DFT results

When EuAsO₂Br (P2₁/m, #11) is calculated with r2SCAN, the electron m* (∥ b) is 0.40 mₑ, the conduction-band effective mass at 3° from [101̄] is 1.6 mₑ and the conduction-band effective mass at 4° from [101] is 14 mₑ.
We ran r2SCAN on PbMgZnF6 (P-31c) and found that its principal component of the electric field gradient at the lead site is -5.46 ×10²¹ V/m², its asymmetry parameter of the electric field gradient at Pb is 0.00, its principal component of the electric field gradient at the magnesium site is 0.23 ×10²¹ V/m², its asymmetry parameter of the electric field gradient at Mg is 0.00, its absolute value of the nuclear quadrupole coupling constant of magnesium is 1.10 MHz and its position of the highest-frequency peak in the magnesium NQR spectrum is 0.331 MHz.
When Ti₃Rh₂Au₃ (P6̄2m, #189) is calculated with r2SCAN, the L* is 78, the CIELAB a* (+ red, − green) is -1, the b* value is 1 and the chroma (C*ab) is 1.
We ran r2SCAN on Y₃Co₃Ga₈ (Immm, #71) and found that its V/N is 17.0 Å³ per atom.